Computed values

| Crystal | System | Functional | Remark | Result |
|---|---|---|---|---|
| amorphous HfO₂ with 6.7 OH/nm² | reaction [C4H9S]* + HfCp2Me2 → Me* + [C4H9S]Hf(C5H5)2Me (HfCp2Me2 = bis(cyclopentadienyl)dimethylhafnium) at a full inhibitor layer of butanethiol (bound by BuSH + OH* → C4H9S* + H2O; 3.3 per nm²), 1.19 nm² cell, gas at 10 Pa | transition-state theory on r²SCAN+rVV10 | not checked against measurements; an unconfirmed saddle; one patch of a glass that a learned potential made; the separated products may be too high; with estimated vibrations | log10 of the net turnover frequency in s⁻¹ at 150 °C, neglecting competing reactions -10.3; log10 of the net turnover frequency in s⁻¹ at 250 °C, neglecting competing reactions -8.9; log10 of the net turnover frequency in s⁻¹ at 350 °C, neglecting competing reactions -7.9 |
| pristine bixbyite-type In₂O₃(111) after adsorption of 13.5 H/nm² | reaction H(g) → H(surface), 1.78 nm² cell | r²SCAN+rVV10 | not checked against measurements; a rebuilt layer, which a real surface needn't reach; electrons probably enter the slab's conduction band, so it's sensitive to the cell and method | avg. reaction energy, zero to current coverage -2.48 eV |
| gas-phase dissociative electron attachment e⁻ + P(vinyl) → P⁻ + C2H3 | - | r²SCAN-D4//ωB97X-D3(BJ) | not checked against measurements | thermochemical threshold at 0 K 2.71 eV |
| bare tungsten(110) | reaction LaCp3 → C15H14La* + H* (by C-H scission; LaCp3 = tris(cyclopentadienyl)lanthanum), 1.13 nm² cell | rev-vdW-DF2//r²SCAN+rVV10 | r2SCAN+rVV10 missed its lab check on barriers; crowded by its periodic images; the adsorbed molecule has a nearly broken bond | Ea from the adsorbed state 0.17 eV |
| α-AlF3(01-12) with one added AlF3 unit | reaction Al* + 3 F* + pyridine(g) → AlF3(py)(g) (py = pyridine) at the added Al atom (originally bonded to 5 F), 1.92 nm² cell | rev-vdW-DF2//r²SCAN+rVV10 | not checked against measurements | overall reaction energy per atom removed 1.02 eV |
| amorphous Al₂O₃ with 7.2 OH/nm² | inhibitor layer of FC6H4NH2 (bound by FC6H4NH2 + OH* → C6H5NF* + H2O), 1.11 nm² cell | optB88-vdW//r²SCAN+rVV10 | r2SCAN+rVV10 missed its lab check on layers' densities and losses; one patch of a glass that a learned potential made; the full layer is unfavourable at 200 °C and 100 Pa; the slab has a lower form | mean reaction energy of the molecules added between 2.7 and 3.6 per nm² 0.20 eV; mean reaction energy of the molecules added between 3.6 and 4.5 per nm² 0.45 eV |
| bare tungsten(110) versus amorphous SiO₂, OH coverage 4.1 nm⁻² | initial uptake of tetrakis(ethylmethylamido)hafnium after the inhibitor 3-hexyne (100 Pa; a full layer wherever it stays), precursor at 10 Pa | transition-state theory on rev-vdW-DF2//r²SCAN+rVV10 (no better than guessing on published processes) | this method missed its lab check on sticking probabilities; first steps on ideal surfaces, not a film's selectivity; one patch of a glass that a learned potential made; the slab has a lower form; this approach missed its lab check on selectivity; uptake on SiO2 may be too high; uptake on W(110) is rough | log10(R_W(110)/R_SiO₂) for uptake at 150 °C -27.2; log10(R_W(110)/R_SiO₂) for uptake at 250 °C -24.1; log10(R_W(110)/R_SiO₂) for uptake at 350 °C -22.0 |
| Mo(110)/m-HfO₂(010)/Mo(110) (+5.6 O/nm²) | O atom (bonded to 2 Hf at 2.23 to 2.28 Å and 3 Mo at 2.27 to 2.47 Å; 1.6 Å into the monoclinic HfO2(010) from the electrode's outer plane) in a stack | PBEsol ΔSCF on r²SCAN geometries | atoms' shifts narrowly missed their lab check; one small model of the interface; the shift's zero is unsure by a few tenths of an eV | core-level shift (CLS) of O 1s from its mean binding energy in (010)-oriented monoclinic HfO₂ between 3 and 5.5 Å from the metal -0.17 eV; initial-state term of the O 1s XPS chemical shift, measured from the mean peak position in monoclinic HfO₂(010) at a distance of 3 to 5.5 Å from the metal 0.66 eV; O 1s binding-energy shift due to final-state screening, relative to the mean line in the monoclinic HfO₂(010) at distances of 3 to 5.5 Å from the metal -0.83 eV |
| bare molybdenum(110) | full inhibitor layer of butanoic acid (bound by nPrCOOH → C4H7O* + O* + ½ H2), 1.54 nm² cell, 3.9 molecules per nm² | r²SCAN+rVV10 | this method missed its lab check on layers' densities and losses; the first product reacted further | mean ΔE_rxn per molecule -3.62 eV; ΔE_rxn for re-adsorbing the most weakly bound molecule -2.83 eV |
| wurtzite GaN | (0001) film at +2% biaxial strain, single domain | r2SCAN | not checked against measurements | piezoelectric charge constant d33,f of a clamped film, perpendicular to the film plane 2.67 pm/V |
| a shorted capacitor of wurtzite GaN (0001) between Hf(0001) electrodes | 8 cation planes thick, hcp Hf strained to fit the film, single domain | HSE06 band edges on the r²SCAN+rVV10 line-up | this method missed its lab check; an interface reacted; in GaN, electron barriers came out too high and hole barriers too low | n-type Schottky barrier with polarisation pointing away from the interface 0.85 eV; electron barrier Φe at the interface with positive bound polarization charge 2.12 eV; hole barrier Φh at the interface with negative bound polarization charge 2.38 eV; hole barrier height for polarization directed toward the interface 1.11 eV |
| amorphous InGaZnO4 of low density (5.24 g/cm³) | O atom (bonded to 1 In, 1 Ga and 1 Zn; to 2 In, 1 Ga and 1 Zn without the defect; 3.01 Å from the defect) at interstitial H (charge +1; as a hydroxyl; nearest metals Ga at 2.4 Å, Zn at 2.5 Å, In at 2.9 Å, Zn at 2.9 Å and Zn at 3.0 Å) | LAK on r²SCAN geometries | such values missed their lab check; a learned potential made the glass; includes a lasting rearrangement of the glass | C_Q (e²qQ/h) of ¹⁷O 2.79 MHz |